Task: estimate the DFT (r2SCAN) result for the barium chromium ruthenium oxide Ba2CrRuO6 (P63mc).
Answer: total magnetic moment per atom 0.4 μB per atom